First-principles data

Task: estimate the DFT (PBEsol) result for the band of the Zn-O stretch of O bonded to Ga, In and Zn (mixed with the In-O stretch of O bonded to Ga, In and Zn; skeletal bend at Ga bonded to five O; one mode per cell) at the reacting site after the step O-H* + ZnEt2 → O-ZnEt* + C2H6 on amorphous InGaZnO4 with 6.9 OH/nm² (supercell cross-section 1.2 nm²) (remark: not checked against measurements; one small patch, and a learned potential made the glass; the product may have lower forms; rough, from few k-points).
Answer: infrared intensity (per cell, summed over both in-plane directions) 140 km/mol

Q: What does DFT (PBEsol) give for the band of the N-H stretch of weakly hydrogen-bonded NH bonded to two Si (one mode per cell) at the reacting site after the step N-H* + Hf(NMe2)4 → N-Hf(NMe2)3* + HNMe2 on amorphous Si3N4 with 4.3 NH2 and 4.3 NH per nm² (1.2 nm² cell) (remark: not checked against measurements; one small patch, and a learned potential made the glass; the product may have lower forms)?
A: The infrared intensity (per cell, field normal to the surface) is 16 km/mol.

Q: What does DFT (PBEsol) give for the band of the symmetric Hf-N stretch of N bonded to two C and Hf (mixed with the rock of CH3 bonded to N; symmetric N-C stretch of CH3 bonded to N; one mode per cell) at the reacting site after the step O-H* + Hf(NMe2)4 → O-Hf(NMe2)3* + HNMe2 on AlN(10-10) surface with each top-layer Al capped by one OH and each top-layer N by one H (supercell cross-section 0.9 nm²) (remark: not checked against measurements; the product may have lower forms; rough, from few k-points)?
A: The infrared intensity (per cell, summed over both in-plane directions) is 21 km/mol.

Q: What does r2SCAN+rVV10 give for the band of the bend of OH bonded to two Hf (the 2nd highest in wavenumber of 4 such; 2 modes per cell) at the reacting site after the step (O)2HfCl2* + H2O → (O)2HfCl(OH)* + HCl (earlier: HfCl4 binds at O-H and loses Cl as HCl, then the grafted group loses Cl as HCl to another O-H) on hydroxylated monoclinic HfO2(-111), with 2.3 terminal OH and 2.3 bridging OH per nm² (1.3 nm² cell) (remark: not checked against measurements; the product may have lower forms)?
A: The infrared intensity (per cell, field normal to the surface) is 65 km/mol.

Q: What does rev-vdW-DF2 give for the band of the rock of CH3 bonded to Si (mixed with the rock of CH3 bonded to Si and W; the higher in wavenumber of 2 such; one mode per cell) at the reacting site after the step SiMe3(NMe2) → SiMe3* + NMe2* on bare W(110) (1.1 nm² cell) (remark: not checked against measurements; the product may have lower forms)?
A: The infrared intensity (per cell, field normal to the surface) is 0.0 km/mol.

Task: estimate the r2SCAN+rVV10 result for the band of the Si-Ge stretch of GeH3 bonded to Si (mixed with the motion of the slab's own bonds; one mode per cell) at the reacting site after the step Ge2H6(g) → GeH3* + GeH3* (at the two atoms of one dimer (bare Si and bare Ge)) on otherwise hydrogen-saturated 2×1 silicon (001) surface (supercell cross-section 2.4 nm²) (remark: not checked against measurements; the product may have lower forms; less sure, as it couples to atoms that were held).
Answer: infrared intensity (per cell, field normal to the surface) 0.0 km/mol

Task: estimate the r2SCAN+rVV10 result for the band of the antisymmetric Ru-C stretch of C bonded to O and Ru (one mode per cell) at the reacting site after the step O-H* + RuCpEt(CO)2 → O-Ru(C5H5)(CO)2* + C2H6 on α-cristobalite SiO2(101) with a single-silanol density of 4.9 nm⁻² (supercell cross-section 1.6 nm²) (remark: not checked against measurements; the product may have lower forms).
Answer: infrared intensity (per cell, field normal to the surface) 1.0 km/mol

Q: What does DFT (PBEsol) give for the band of the bend of CH bonded to two C, Ir and Ru (mixed with the C-C stretch of CH bonded to two C and Ru; wag of CH2 bonded to C and Ir; the highest in wavenumber of 3 such; one mode per cell) at the reacting site after the step Ru(EtCp)2 → C14H17Ru* + H* (Ru(EtCp)2 dissociates at a C-H bond of an ethyl's CH3) on clean (111) surface of iridium (supercell cross-section 1.0 nm²) (remark: not checked against measurements; the product may have lower forms)?
A: The infrared intensity (per cell, field normal to the surface) is 0.5 km/mol.

Task: estimate the DFT (PBEsol) result for the band of the bend of OH bonded to two Al and Ru (mixed with the bend of OH bonded to two Al; the 3rd highest in wavenumber of 3 such; 2 modes per cell) at the reacting site after the step O-H* + RuCp2 → O-Ru(C5H5)* + CpH on (0001)-oriented α-Al2O3 with a hydroxylated surface (15.3 bridging OH sites/nm²) (supercell cross-section 1.4 nm²) (remark: not checked against measurements; the product may have lower forms).
Answer: infrared intensity (per cell, field normal to the surface) 40 km/mol

Q: What does r2SCAN+rVV10 give for the band of the antisymmetric C-H stretch of CH3 bonded to Mo and Si (2 modes per cell) at the reacting site after the step SiMe3(NMe2) → SiMe3* + NMe2* on clean (110) surface of molybdenum (supercell cross-section 1.1 nm²) (remark: not checked against measurements; the product may have lower forms)?
A: The infrared intensity (per cell, field normal to the surface) is 0.0 km/mol.

Task: estimate the DFT (PBEsol) result for the band of the rock of CH2 bonded to C and Zn (one mode per cell) at the reacting site before the step ZnEt* → Zn* + Et* (earlier: ZnEt2 dissociates at its bond to Et) on clean (0001) surface of ruthenium (supercell cross-section 1.0 nm²) (remark: not checked against measurements).
Answer: infrared intensity (per cell, field normal to the surface) 0.0 km/mol

Q: What does r2SCAN+rVV10 give for the band of the Ge-Cl stretch of Cl bonded to Ge (one mode per cell) at the reacting site after the step MoO2Cl2 → MoO2Cl* + Cl* on bare Ge(100), with buckled dimers (p(2×2)) (1.3 nm² cell) (remark: not checked against measurements; the product may have lower forms)?
A: The infrared intensity (per cell, field normal to the surface) is 3.8 km/mol.